DFT results

formula  symmetry  method  mean free path of electrons at 300 K [nm]
Pd<sub>5</sub>HgP  P4/mmm  phonons alone in PBEsol, at 300 K  14.2
Zr<sub>6</sub>MoSb<sub>2</sub>  P-62m  phonons alone in PBEsol, at 300 K  2.8
LuRh2In  Fm-3m  phonons alone in r²SCAN, at 300 K  34.3
Zr<sub>3</sub>Pb  I4/mmm  phonons alone in r²SCAN, at 300 K  2.7
ThGeS  I4/mmm  phonons alone in PBEsol, at 300 K  12.3
Li<sub>2</sub>Rh<sub>2</sub>PdZn  P-6m2  phonons alone in PBEsol, at 300 K  13.9
Ti<sub>3</sub>Fe<sub>4</sub>Si  P4/mmm  phonons alone in PBEsol, at 300 K  68.1
SrPd<sub>2</sub>Ag<sub>3</sub>  P6/mmm  phonons alone in PBEsol, at 300 K  23.6
LiLaSnGe  Cmcm  phonons alone in PBEsol, at 300 K  9.7
Ca<sub>2</sub>PdPt<sub>2</sub>  Immm  phonons alone in PBEsol, at 300 K  17.0
Nb<sub>2</sub>GaC MAX phase  -  phonons alone in PBEsol, at 300 K  6.7
Th<sub>2</sub>GeP  R-3m  phonons alone in PBEsol, at 300 K  8.2
A15 V<sub>3</sub>Ir  -  phonons alone in PBEsol, at 300 K  5.5
Ni<sub>2</sub>GaSi<sub>3</sub>  P-4m2  phonons alone in PBEsol, at 300 K  21.5
CoNiSi4  P4/mmm  phonons alone in PBEsol, at 300 K  21.9
Ba<sub>2</sub>CuPdF<sub>2</sub>  R3m  phonons alone in PBEsol, at 300 K  16.6
Sr2ZnGaS  R3m  phonons alone in PBEsol, at 300 K  6.1
LiMgIrAl  F-43m  phonons alone in PBEsol, at 300 K  17.2
PtCd  P4/mmm  phonons alone in PBEsol, at 300 K  32.5
Ni2PtGa3  Cmmm  phonons alone in PBEsol, at 300 K  15.1
Rh<sub>2</sub>IrSn<sub>3</sub>  Amm2  phonons alone in PBEsol, at 300 K  27.3
ordered PtCd<sub>0.5</sub>Zn<sub>0.5</sub>  Pmmm  phonons alone in PBEsol, at 300 K  34.1
IrZn  P-6m2  phonons alone in PBEsol, at 300 K  9.9
CaCo<sub>2</sub>B<sub>2</sub>  I4/mmm  phonons alone in PBEsol, at 300 K  21.4
YZn<sub>2</sub>Al  Fm-3m  phonons alone in PBEsol, at 300 K  9.7
ZrGeSi  Cmcm  phonons alone in r²SCAN, at 300 K  15.2
CaZn<sub>5</sub>  P6/mmm  phonons alone in PBEsol, at 300 K  10.8
Mg2PdPt  P4/mmm  phonons alone in PBEsol, at 300 K  42.6
Li2Be3Si  P63/mmc  phonons alone in PBEsol, at 300 K  31.7
BaMgSn  P4/nmm  phonons alone in PBEsol, at 300 K  19.1
Th<sub>3</sub>IrZn<sub>3</sub>Ga<sub>2</sub>  P-62m  phonons alone in PBEsol, at 300 K  3.9
NaPdH<sub>2</sub>  P4/mmm  phonons alone in PBEsol, at 300 K  36.5